Q: What does RPBE give for GB diffusion of Ni in the Σ5 (210)[001] symmetric tilt GB of fcc Cu (remark: the same calculation in r2SCAN missed its lab check)?
A: The segregation energy from its most stable site in bulk Cu (negative if bound) is 0.00 eV.